Formula	Symmetry	System	Functional	Remark	Result
ZnTi(SO4)3	R3c	p-type carriers	r2SCAN+SOC	The holes are so heavy that they may hop rather than move in bands, which the calculation assumes	S at carrier concentration 1e+18 cm⁻³ and T = 300 K 817 μV K⁻¹; S at carrier concentration 1e+19 cm⁻³ and T = 300 K 619 μV K⁻¹; S at carrier concentration 1e+20 cm⁻³ and T = 300 K 420 μV K⁻¹; S at carrier concentration 1e+21 cm⁻³ and T = 300 K 219 μV K⁻¹
CaI2	P-3m1	-	r2SCAN+rVV10	-	√⟨u²⟩ per Cartesian component for Ca at 0 K 0.058 Å; √⟨u²⟩ per Cartesian component for I at 0 K 0.048 Å
Rb2PtF6	P-3m1	-	r2SCAN	-	Raman shift of the strongest line 586 1/cm; integrated intensity of the strongest Raman line as a percentage of the total 36; differential Raman cross section per unit volume of the strongest line 100 ×10⁻⁹ per cm per sr; total Raman scattering efficiency S 290 ×10⁻⁹ per cm per sr; average high-frequency dielectric constant ε_∞ 2.37
tiemannite (HgSe)	-	-	HSE06+SOC	-	thermoelectric power of the undoped crystal at 300 K -64 μV K⁻¹; thermoelectric power of the undoped crystal at 600 K -59 μV K⁻¹; thermoelectric power of the undoped crystal at 900 K -53 μV K⁻¹
Y3NS3	Pnma	T = 600 K	r2SCAN	-	ω at 50% κ_ph accumulation 58 1/cm; ω at 90% κ_ph accumulation 213 1/cm
Cs2RbPaSe4	P2/m	-	r2SCAN+rVV10	-	phonon free energy at 50 K 16 meV/atom; phonon free energy at 100 K 7 meV/atom; phonon free energy at 200 K -25 meV/atom; phonon free energy at 298 K -70 meV/atom; phonon free energy at 600 K -250 meV/atom; phonon free energy at 1000 K -549 meV/atom
ZnAl2Se3S	P1	-	r2SCAN	signs depend on the cell's orientation	EO coefficient r41 1.93 pm/V; EO coefficient r52 1.91 pm/V; EO coefficient r63 1.78 pm/V; EO coefficient r51 -0.30 pm/V; EO coefficient r43 0.24 pm/V; EO coefficient r42 0.18 pm/V
Zn2In2O5	R3m	-	r2SCAN	-	highest polar LO phonon frequency 728 1/cm
AgCoO2	P63/mmc	-	r2SCAN+U	-	electronic part of the relative permittivity (ε_el) 8.45; ε_ion 2.24; index of refraction (n) 2.91; Δn 0.184; sub-bandgap reflectance 0.238; electronic part of the polarisability (α_el) 7.42 Å³ per formula unit
Li2FeSiO4	Pmn21	-	r2SCAN+U	-	E_above_hull 0.0 meV/atom; D_calc 3.27 g/cm^3
Zn5SeS4	P3m1	-	r2SCAN	-	constant-volume specific heat capacity at 298 K 0.426 J g⁻¹ K⁻¹
AgGa2AsSe2	I-4m2	p-type carriers	HSE06+SOC	-	S at carrier concentration 1e+18 cm⁻³ and T = 600 K 596 μV K⁻¹; S at carrier concentration 1e+19 cm⁻³ and T = 600 K 402 μV K⁻¹; S at carrier concentration 1e+20 cm⁻³ and T = 600 K 227 μV K⁻¹; S at carrier concentration 1e+21 cm⁻³ and T = 600 K 98 μV K⁻¹
Zr3Rh7Si4	C2/m	Rh 3d core level, reference: rhodium, in space group 225	r2SCAN	-	binding energy below the Fermi energy 307.35 eV; core-electron binding energy shift (ΔCEBE) 0.15 eV; initial-state CLS -0.18 eV; final-state contribution to the CLS 0.33 eV
LaFeN2	P3121	at 600 K	r2SCAN	-	ω at 50% κ_ph accumulation 54 1/cm; ω at 90% κ_ph accumulation 109 1/cm
Bi2Te3	P-3m1	-	r2SCAN+rVV10	-	NN Bi–Te separation 3.06 Å
Ag3AsS4	P-43n	p-type carriers	r2SCAN+SOC	The undoped crystal's own electrons and holes change the coefficient by 10 μV/K or more up to 10¹⁸ per cm³ at 600 K and up to 10¹⁹ at 900 K, and the second set's often at heavier doping and lower temperature too. Those values, of which some even have their sign reversed, hang on the gap, and on giving electrons and holes the same relaxation time. r2SCAN usually makes a gap too narrow. HSE06 gives these bands a gap of 1.38 eV	S at carrier concentration 1e+18 cm⁻³ and T = 600 K 686 μV K⁻¹; S at carrier concentration 1e+19 cm⁻³ and T = 600 K 539 μV K⁻¹; S at carrier concentration 1e+20 cm⁻³ and T = 600 K 342 μV K⁻¹; S at carrier concentration 1e+21 cm⁻³ and T = 600 K 151 μV K⁻¹